Calculated properties

Cs₂GeCl₆ (space group Fm3̄m), neutral Cs self-interstitial, periodic cell with 36 atoms by DFT (PBEsol) -> largest shift of a host atom 0.186 Å
zinc-blende InAs (space group F-43m), neutral Cu interstitial, 32-atom cell by DFT (PBEsol) -> largest shift of a host atom 0.046 Å
Zr2CN (space group Pmmm), neutral N interstitial, under +3% of biaxial strain in the (100) plane ({110} on the underlying cubic axes), 32-atom cell by DFT (PBEsol) -> largest shift of a host atom 0.582 Å
hcp Au, neutral C interstitial, periodic cell with 36 atoms by DFT (PBE) -> largest shift of a host atom 0.104 Å
Ge4N4OS (space group Cm), neutral Ge interstitial, 30-atom cell by DFT-LDA -> largest shift of a host atom 0.638 Å
WMoSe₂Te₂ (space group P3m1), neutral Cu interstitial, periodic cell with 24 atoms by PBE+D3(BJ) -> largest shift of a host atom 0.252 Å
CdCl2-type CdBr₂ (space group R3̄m), neutral Br self-interstitial, periodic cell with 36 atoms by PBE+D3(BJ) -> largest shift of a host atom 1.953 Å
MgZnO₂ (magnesium zinc oxide) (space group P4̄m2), neutral O self-interstitial, periodic cell with 32 atoms by DFT (PBE) -> largest shift of a host atom 0.775 Å
1T-TiS₂, neutral N interstitial, 27-atom supercell at +1% (0001) epitaxial strain by rev-vdW-DF2 -> largest shift of a host atom 0.839 Å
YScGaN₃ (yttrium scandium gallium nitride) (space group P3m1), neutral N self-interstitial, periodic cell with 24 atoms by DFT (PBE) -> largest shift of a host atom 0.498 Å
AgInCr2O8 (space group I-4), neutral H interstitial, 24-atom cell by DFT (PBE) (remark: doubtful) -> largest shift of a host atom 0.211 Å
InGa₃Sb₄ (indium gallium antimonide) (space group P4̄3m), neutral Li interstitial, periodic cell with 32 atoms by DFT (PBE) -> largest shift of a host atom 0.078 Å
SnGe₆Si (space group P3m1), neutral Ge self-interstitial, periodic cell with 32 atoms by r2SCAN meta-GGA -> largest shift of a host atom 1.893 Å
fcc La (space group Fm-3m), neutral O interstitial, 36-atom cell by r2SCAN meta-GGA -> largest shift of a host atom 0.108 Å
Na₆SbBi (space group P6̄m2), neutral Na self-interstitial, periodic cell with 24 atoms by DFT (PBE) -> largest shift of a host atom 1.435 Å
trigonal Te, neutral O interstitial, periodic cell with 27 atoms by PBE+D3(BJ) -> largest shift of a host atom 0.418 Å
Ge₃Si₃N₈ (space group R3), neutral O interstitial, periodic cell with 28 atoms by DFT (PBE) -> largest shift of a host atom 0.549 Å
LiCH3S3 (space group Pna21), neutral C vacancy, 64-atom cell by PBE+D3(BJ) -> largest shift of a host atom 1.840 Å
WSeTe (space group P63mc), neutral Te interstitial, 24-atom cell by r2SCAN+D3(BJ) -> largest shift of a host atom 2.658 Å
hexagonal LiO, neutral O vacancy, periodic cell with 32 atoms by r2SCAN meta-GGA -> largest shift of a host atom 0.168 Å
MgZn₅O₆ (magnesium zinc oxide) (space group P3m1), neutral H interstitial, periodic cell with 36 atoms by r2SCAN meta-GGA -> largest shift of a host atom 0.708 Å
w-BN (space group P6₃mc), neutral N self-interstitial, periodic cell with 36 atoms by DFT (PBEsol) -> largest shift of a host atom 0.611 Å
CuGaS2 (space group R-3m), neutral O interstitial, 28-atom cell by r2SCAN meta-GGA -> largest shift of a host atom 0.776 Å
β-V₂O₅, neutral vanadium vacancy (9-fold site), periodic cell with 28 atoms by PBE+D3(BJ) -> largest shift of a host atom 1.023 Å
TaSiC₂ (space group R3m), neutral Li interstitial, periodic cell with 28 atoms by r2SCAN meta-GGA -> largest shift of a host atom 0.634 Å
Li₁₅Si₄ (lithium silicide) (space group I4̄3d), neutral Si self-interstitial, periodic cell with 38 atoms by DFT (PBEsol) -> largest shift of a host atom 2.501 Å
C (space group Fmmm), neutral C interstitial, 24-atom cell by rev-vdW-DF2 -> largest shift of a host atom 0.748 Å
orthorhombic tridymite (SiO₂) (space group C222₁), neutral O vacancy (site 3 of 3), periodic cell with 36 atoms by DFT (PBEsol) (remark: doubtful) -> largest shift of a host atom 0.675 Å
K₂TaNbO₆ (potassium tantalum niobium oxide) (space group Pm), neutral O vacancy (site 5 of 5), periodic cell with 30 atoms by DFT (PBEsol) -> largest shift of a host atom 0.293 Å
AuSn₄ intermetallic (space group C2/c), neutral N interstitial, periodic cell with 30 atoms by DFT (PBEsol) -> largest shift of a host atom 0.672 Å
HfSi4C5 (space group I-4), neutral C vacancy (next to 4 Si), 40-atom cell by r2SCAN meta-GGA -> largest shift of a host atom 0.143 Å
MgAl₂ intermetallic (space group P3̄m1), neutral Mg self-interstitial, periodic cell with 24 atoms by DFT (PBEsol) -> largest shift of a host atom 0.525 Å